First-principles data

1. a-SiO2 with 4.1 F atoms/nm², etch step (*O)SiF3 + *Si-F → *O-*Si + SiF4(g) (SiF4 leaving, with a neighbour's F; once the site has reacted with 2 HF), at the Si atom initially coordinated to three F at 1.56, 1.57 and 1.57 Å and one O at 1.60 Å, breaking the 1.60 Å bond, 1.45 nm² supercell: transition-state theory on HSE06-D3(BJ)//r²SCAN+rVV10 with a CCSD(T) cluster correction (remark: r2SCAN+rVV10 missed its lab check on barriers; one patch of a glass that a learned potential made; one site of one small amorphous model; the surface is metastable, as it has a lower form) log (base 10) of the elementary rate constant for barrier crossing, in 1/s, at a temperature of 25 °C -49.3, log (base 10) of the elementary rate constant for barrier crossing, in 1/s, at a temperature of 250 °C -23.3, log (base 10) of the elementary rate constant for barrier crossing, in 1/s, at a temperature of 600 °C -9.5